First-principles data

single copper adatom on W(110) whose surface layer is a quarter Ta
functional: r²SCAN+rVV10
remark: the added element's arrangement is assumed
shortest distance to an W atom at the transition state of the lowest-barrier hop: 2.44 Å
h$_{TS}$ of the easiest hop (zero at the clean surface's outermost atom): 2.01 Å
Bader charge at the transition state of the lowest-barrier hop: -0.23 e
magnitude of the adatom's Hirshfeld spin moment at the transition state of the lowest-barrier hop: 0.00 Bohr magnetons